{"formula": "hydroxylated monoclinic HfO2(-111) with 2.3 terminal OH and 2.3 bridging OH per nm², after 4.6 exchanges per nm² of OH for F", "case": "one impact of a neutral 50 eV Ar atom, normal incidence, aimed 0.1 Å from the highest Hf atom, on a line passing 1.88 Å from an F 0.6 Å above the top and 0.10 Å from an Hf 0.4 Å below the top, slab at 0 K", "xc": "r2SCAN molecular dynamics", "remark": "not checked against measurements; the pseudopotentials make the closest collision's repulsion too high; one trajectory, not a mean", "kinetic energy of the reflected Ar [eV]": 21.66, "share of its energy that the reflected Ar keeps [%]": 43.3, "exit angle of the reflected Ar (from the normal) [degrees]": 9, "scattering angle of the reflected Ar (from its incident direction) [degrees]": 171}
{"formula": "β-Si3N4(0001) with 6.0 NH2 and 6.0 NH per nm²", "case": "band of the antisymmetric N-H stretch of weakly hydrogen-bonded NH2 bonded to Si (3 modes per cell) at the reacting site before the step N-H* + Si(nPr)(OMe)3 → N-Si(nPr)(OMe)2* + MeOH, 1.5 nm² cell", "xc": "GGA-PBEsol", "mean length of the stretching bonds [Å]": 1.023}
{"formula": "LiNbO3-type LiO3Ta", "case": "Pb_{Li}", "xc": "HSE", "remark": "this charge state isn't settled", "distance from the Pb atom to its nearest neighbour, O (charge +3) [Å]": 2.08, "displacement of the Pb atom from the lattice site (charge +3) [Å]": 0.07, "distance from the Pb atom to its nearest neighbour, O (charge +1) [Å]": 2.30, "displacement of the Pb atom from the lattice site (charge +1) [Å]": 0.42}
{"formula": "H-covered 3C-SiC(001)(2×1)", "case": "reaction CH4(g) + H* → CH3* + H2(g) (exchange with a surface group; the two bonds swap partners) at a surface Si atom, periodic surface cell, 1.52 nm²", "xc": "RPBE//r2SCAN+rVV10", "remark": "not checked against measurements", "adsorption energy before reaction (negative if bound) [eV]": 0.06, "reaction energy (from the separated reactants to the separated products) [eV]": 0.62, "reaction energy (from the separated reactants to the adsorbed products, before desorption) [eV]": 0.63, "desorption energy of the gaseous product [eV]": -0.01}
{"formula": "amorphous indium gallium oxide with an atomic In:Ga ratio of 2:1", "case": "O atom (bonded to 3 In and 1 Ga; 2.45 Å from the defect) at an O vacancy holding one H (charge -1; as H on metal; the missing O was bonded to 2 In and 2 Ga; nearest metals In at 1.9 Å, Ga at 2.1 Å, In at 2.2 Å, Ga at 2.3 Å and Ga at 3.4 Å)", "xc": "r²SCAN", "remark": "not checked against measurements; a learned potential made the glass; it may ionize in a larger cell; metals trap two of the electrons, and in HSE06 such forms are almost never as stable as charge +1; includes a lasting rearrangement of the glass; without the cell's charged background, about 0.2 eV higher per unit of positive charge; with the core hole its sign may differ", "initial-state O 1s binding-energy shift (relative to its element's mean in the defect-free film) [eV]": 0.32, "initial-state O 1s binding-energy shift (relative to the same atom without the defect) [eV]": 0.15}
{"formula": "amorphous indium gallium oxide with an atomic In:Ga ratio of 1:1", "case": "H atom (neighbours Ga at 1.60 Å (which has 2 O), In at 2.02 Å (5 O); nearest O at 2.36 and 2.43 Å) at an O vacancy with one H 2.4 Å away (charge -1; as H on metal; the missing O was bonded to 1 In and 2 Ga; the metals nearest to the vacant site are Ga at 1.3 Å, In at 1.9 Å, Ga at 2.2 Å, Ga at 3.6 Å and In at 3.6 Å)", "xc": "HSE06 on r2SCAN geometries", "remark": "such values missed their lab check, which had only other elements; a learned potential made the glass; metals trap two of the electrons, and in HSE06 such forms are almost never as stable as charge +1", "quadrupole coupling C_Q of ²H [MHz]": 0.094, "field-gradient asymmetry η": 0.03}
{"formula": "Ir(111): AlH2(acac)* -> AlH2* + acac*", "case": "acac: acetylacetonate", "xc": "harmonic transition-state theory on optB88-vdW//rev-vdW-DF2", "remark": "the same calculation in rev-vdW-DF2 missed its lab check on barriers; the barrier may be far too high, as the path may not begin at the reactant's lowest pose", "log10 of the reaction probability per collision from the gas (300 °C)": 0.0}
{"formula": "gaseous SbCl2(NCO)", "case": "name: dichloro(isocyanato)antimony", "xc": "binary-encounter-Bethe (BEB) theory on G0W0 levels//ωB97X-D3(BJ)", "remark": "this method missed its lab check", "peak total electron-impact ionization cross section [Å²]": 15.2}
{"formula": "GaInO4Zn", "sg": "P2/m", "case": "W_{In}, Ga and Zn ordered in rows, charge +2, spin 1/2, on the In site with 6 O at a mean 2.19 Å, about Ci symmetry, nucleus: O with 1 Ga at 2.03 Å, 1 W at 2.04 Å and 2 In at 2.29 to 2.30 Å, 2.04 Å from the atom with the most spin, mean of 2 alike", "xc": "r2SCAN on HSE06 geometries", "remark": "sensitive to the k-mesh", "quadrupole coupling eQVzz/h of ¹⁷O [MHz]": 1.32, "net spin on the atom (in its Voronoi cell) [electrons]": 0.037}
{"formula": "α-cristobalite SiO2(101) slab carrying 4.9 OCH3 per nm² of surface", "case": "surface C atom (bonded to 3 H, and to C of the adsorbate; 2.0 Å above the adsorbate-free surface's top heavy atom) beside reacted InMe3 (split into C2H6In (on O) and C2H6 (with CH3 from the slab, with no bond to the surface)), adsorbed at an areal density of 0.61/nm²", "xc": "PBEsol ΔSCF on r2SCAN+rVV10 geometries", "remark": "its lab check passed, but had no case like this; other products may be lower", "core-level C 1s binding energy (from the vacuum level of the adsorbate-free surface, calibrated to one measured line) [eV]": 289.83}
{"formula": "third intermediate in the aqueous oxidation of the Si-H bond of SiH(NH2)2-H (a cluster model of hydrogen-rich nitride or polysilazane) by H2O2", "case": "3 further explicit waters, etchant at 1 mol/L, multistep oxidation; at this point: adduct", "xc": "ωB97M-V/SMD//B3LYP-D4", "Si-H Wiberg bond order (bond to the leaving group)": 0.78, "intrinsic atomic orbital charge on the central Si [e]": 1.28, "intrinsic atomic orbital charge on the leaving H [e]": -0.26}
{"formula": "wurtzite BeO", "sg": "P63mc", "case": "Ce_{Be}, each chemical potential set to the energy per atom of the pure element", "xc": "HSE", "remark": "a hybrid suits this metal reservoir poorly; not checked against measurements", "formation energy with Fermi level in mid gap [eV]": 4.78, "most stable charge with Fermi level in mid gap [e]": 1, "formation energy with Fermi level at valence band top (charge +2) [eV]": -2.81, "formation energy with Fermi level at valence band top (charge +1) [eV]": 0.00, "formation energy with Fermi level at valence band top (charge 0) [eV]": 7.46, "formation energy with Fermi level at valence band top (charge -1) [eV]": 15.68}